Simulation summary

Y substituting for Hf at the (110) twin boundary in monoclinic HfO2, q = -1, boundary area per solute 1.15 nm²; HSE06 (remark: not checked against measurements; no finite-size charge correction); segregation energy from a substitutional site in bulk HfO2 (negative if bound) (most stable site): -0.45 eV